{"compound": "SnGeO3", "space_group": "R-3, No. 148", "method": "r²SCAN+rVV10", "V/N [Å³/atom]": 15}